First-principles data

compound, symmetry, system, theory, result
trigonal TaSiGe, P3112, -0.8% [0001] uniaxial strain, r²SCAN+SOC, mean density of states in a window of roughly ±0.2 eV centred on E_F 0.318 states/eV per atom; total energy per atom referenced to zero strain 1.281 meV/atom; uniaxial tensile stress (negative in compression) -3.591 GPa
cubic CrAg3Te4, P-43m, -, TASK, mean density of states in a window of roughly ±0.2 eV centred on E_F 0.485 states/eV per atom; spin polarisation near the Fermi level 24.53 %; maximum site-projected spin moment 3.159 μ_B
trigonal NbMo3CN3, P3m1, "+2.4% equibiaxial strain in (0001), other strain components zero", DFT-PBEsol, mean density of states in a window of roughly ±0.2 eV centred on E_F 0.357 states/eV per atom; total energy per atom referenced to zero strain 26.83 meV/atom; mean in-plane stress (negative in compression) 17.32 GPa
Hf6Ga2C, P4/mmm, -, DFT-PBEsol, mean density of states in a window of roughly ±0.2 eV centred on E_F 0.751 states/eV per atom